{"formula": "a-In–Ga–Zn–O with cation ratio In:Ga:Zn = 1:1:4", "case": "Zn atom (bonded to 4 O at 1.93 to 2.03 Å), no defects, quench #4", "xc": "LAK on r²SCAN geometries", "remark": "such values missed their lab check; a learned potential made the glass", "zinc-67 quadrupolar coupling C_Q [MHz]": -13.4}
{"formula": "gas-phase reaction Ni(CH₂CHCH₂)₂ + N₂H₄ → Ni(CH₂CHCH₂)(NH₂NH) + CH₃CHCH₂", "xc": "transition-state theory with Eckart tunneling on PBE0-D3(BJ)//ωB97X-D3(BJ)", "remark": "the same calculation in ωB97M-V missed its lab check on rates", "decadic logarithm of the reaction rate constant in cm³ per molecule per second at 100 °C in the high-pressure limit": -21.5, "decadic logarithm of the reaction rate constant in cm³ per molecule per second at 200 °C in the high-pressure limit": -20.0, "decadic logarithm of the reaction rate constant in cm³ per molecule per second at 300 °C in the high-pressure limit": -18.9, "decadic logarithm of the reaction rate constant in cm³ per molecule per second at 400 °C in the high-pressure limit": -18.2}
{"formula": "decomposition of adsorbed Ir(cyclo[CH₂CH₂CHCHCH₂CHCHCH]) to an adsorbed iridium atom and adsorbed cyclo[CH₂CH₂CHCHCH₂CHCHCH] on the IrAl(110) surface terminated by both aluminum and iridium", "xc": "rev-vdW-DF2", "remark": "this method missed its lab check", "activation barrier relative to the adsorbed reactant [eV]": 2.61}
{"formula": "nitrogen at the symmetric [001] tilt boundary Σ13 (510) of bcc molybdenum", "case": "solute concentration per unit boundary area: 1.32 nm⁻²", "xc": "r²SCAN", "remark": "this method missed its lab check", "ΔE_seg of the lowest-energy segregation site vs. the most stable bulk Mo site (negative = favourable) [eV]": -1.93}
{"formula": "hydroxylated monoclinic HfO2(-111), with 2.3 terminal OH, 2.3 bridging OH and 2.3 H2O per nm²", "case": "band of the O-H stretch of OH bonded to Hf (3 modes per cell), 1.3 nm² cell", "xc": "r²SCAN+rVV10", "average length of the stretching bonds [angstrom]": 0.962, "Cartesian interatomic force constant along the bond [eV/Å²]": 49.4}
{"formula": "AlCTi₂", "sg": "P6₃/mmc, #194", "case": "Si substitutional on Ti", "xc": "optB86b-vdW on r²SCAN geometries", "remark": "not checked against measurements", "solution energy of Si relative to bulk Si and bulk Ti [eV]": 2.75}
{"formula": "amorphous InGaZnO4 of low density (4.75 g/cm³)", "case": "Ga atom (bonded to 4 O and 1 H; to 4 O without the defect; 2.00 Å from the defect) at interstitial H (charge -1; as H on metal; nearest metals Ga at 1.6 Å, Ga at 2.0 Å, Ga at 2.8 Å, Zn at 3.3 Å and In at 3.4 Å)", "xc": "LAK on r²SCAN geometries", "remark": "such values missed their lab check; a learned potential made the glass; usually not the lowest form at this charge", "gallium-71 quadrupolar coupling C_Q [MHz]": -16.6}
{"formula": "CHOH(ads) → COH(ads) + H(ads) on ε-TaN(10-11) (N termination)", "xc": "RPBE//rev-vdW-DF2", "activation barrier relative to the adsorbed reactant [eV]": 0.68}
{"formula": "a parallel bilayer of WS2 sliding from AbA BcB to AbA CaC stacking", "case": "under a vertical pressure of 4 GPa, sites lettered from the bottom, anions in capitals", "xc": "rev-vdW-DF2", "remark": "the same calculation in r2SCAN+rVV10 missed its lab check; sensitive to the choice of valence shells", "shear DW width (FK model) [nm]": 2.67}
{"formula": "reaction 2 Ru(EtCp)2(g) + 3 SiH2Cl2(g) → Ru2Si3(s) + 4 cyclo[C(CHCH3)CHCHCHCH](g) + 2 H2(g) + 6 HCl(g)", "xc": "rev-vdW-DF2", "remark": "this method missed its lab check, putting depositions too far uphill", "electronic reaction energy ΔE_r [eV]": 6.04, "reaction free energy at 200 °C with each gas at 1 bar [eV]": 0.45, "reaction free energy at 300 °C with each gas at 1 bar [eV]": -0.57, "reaction free energy at 400 °C with each gas at 1 bar [eV]": -1.59}
{"formula": "(La, Li) co-doped anatase TiO₂ (2 La_Ti + 2 Li_i in 8 f.u.)", "case": "lowest-energy configuration in the search, zero-stress geometry, symmetry P-1, a ≤ b along the parent anatase axes, single-domain crystal at constant strain, 0 K", "xc": "r²SCAN+rVV10 with PBEsol's Born charges and ε∞", "remark": "this method missed its lab check; the anatase cell is partly reconstructed", "lowest principal value of the static dielectric constant κ": 27.7, "median eigenvalue of the static permittivity tensor ε_s": 38.4, "largest principal component of the total (electronic + ionic) static dielectric tensor": 59.0}
{"formula": "single interstitial In atom in a-Si₃N₄", "case": "charge state q = +3, electron chemical potential at midgap, average over the cells' most stable sites", "xc": "HSE06 on r²SCAN geometries", "remark": "not checked against measurements; a learned potential made the glass; the guest binds to a flaw of the glass in some cells", "incorporation energy relative to an isolated In atom [eV]": 1.30}